Cu$_2$F$_3$ (R$\bar{3}$c) was studied in r²SCAN, where its near-Fermi-level density of states (DOS, window half-width ≈ 0.2 eV) equals 0.842 states/eV per atom, its spin polarization near the Fermi level equals -100 % and its maximum site-projected spin moment equals 0.425 μB.